Computed values

At the HSE06@PBE level, the (11-20) facet of CuPt-ordered InGaP2 (No. 160) (d_slab = 10.0 Å) shows an ionization potential (IP) of 5.63 eV.
According to r²SCAN+D4, a two-dimensional (2D) nanosheet of BiSbSeTe2 (No. 12) (2 ML) has an ionization potential (IP) of 5.00 eV.
According to PBE+D3, the (11-20) facet of CsBrF6 (No. 148) (d_slab = 11.9 Å) has an ionization potential (IP) of 8.24 eV.
According to DFT-PBEsol, the (010) facet of GaAlAs2 (No. 8) (d_slab = 10.1 Å) has an ionization potential (IP) of 5.16 eV.
At the PBE+D3(BJ) level, a two-dimensional (2D) nanosheet of InGaSSe (No. 160) (2 ML) (remark: doubtful) shows an ionization potential (IP) of 5.82 eV.
According to revPBE, a sheet of SnPtSe4 has an ionization potential (IP) of 5.33 eV.
According to DFT-PBEsol, the (010) surface of In2GaSb2As (Cm) (4.5 Å film) has an ionization potential (IP) of 4.85 eV.
According to r²SCAN+D3(BJ), the (11-20) surface of In2GaAs3 (P3m1) (4.3 Å film) has an ionization potential (IP) of 5.43 eV.
According to r²SCAN+rVV10, the (100) facet of GaAl4P5 (No. 44) (d_slab = 7.8 Å) has an ionization potential (IP) of 5.95 eV.
At the DFT-HSE06 level, the (110) facet of cubic diamond (C) (H-terminated 11.4 Å slab) shows an ionization potential (IP) of 3.68 eV.
At the SCAN level, the (110) facet of zinc-blende CdS (No. 216) (d_slab = 10.5 Å) shows an ionization potential (IP) of 6.24 eV. In the lab, CdS (phase not stated) shows an ionisation energy of 6.7 eV (single crystal, (110) face, 1x1 surface).
According to DFT-PBE, the (100) facet of TaVO5 (No. 31) (d_slab = 7.5 Å) has an ionization potential (IP) of 6.84 eV.
According to DFT-PBEsol, the (010) facet of Al2B3P5 (No. 8) (d_slab = 5.1 Å) has an ionization potential (IP) of 5.09 eV.
At the DFT (LDA) level, the (10-10) surface of Mg2SnZn3S3Se3 (P31m) (18.1 Å film) shows an ionization potential (IP) of 4.91 eV.
According to DFT-PBEsol, the (11-20) facet of PbCdSSe (No. 160) (d_slab = 4.1 Å) has an ionization potential (IP) of 5.13 eV.
According to revPBE, the (110) surface of BeTe (F-43m) (5.9 Å film) has an ionization potential (IP) of 5.45 eV.
According to DFT-PBEsol, a thin film exposing the (001) face of AgCl (thickness: approx. 11 Å) has an ionization potential (IP) of 5.45 eV.
At the DFT-PBE level, the (010) facet of SnGeSb2Te5 (No. 8) (d_slab = 12.4 Å) shows an ionization potential (IP) of 4.54 eV.
At the r²SCAN+rVV10 level, a two-dimensional (2D) nanosheet of AuI (No. 138) (1-layer-thick film) shows an ionization potential (IP) of 5.09 eV.
At the DFT-PBEsol level, the (100) facet of Mg3H2Cl4 (No. 139) (d_slab = 7.3 Å) shows an ionization potential (IP) of 7.36 eV.
According to HSEsol, the (11-20) facet of Hg2SeTe (No. 160) (d_slab = 11.2 Å) has an ionization potential (IP) of 5.54 eV.
At the DFT (LDA) level, a two-dimensional (2D) nanosheet of W2MoS5Se (No. 8) (2 ML) (remark: doubtful) shows an ionization potential (IP) of 5.76 eV.
According to PBE+D3(BJ), a two-dimensional (2D) nanosheet of ZrSe3 (No. 11) (1-layer-thick film) has an ionization potential (IP) of 5.19 eV.
According to DFT (LDA), the (100) facet of Cd2ZnS2Se (No. 119) (d_slab = 8.1 Å) has an ionization potential (IP) of 5.92 eV.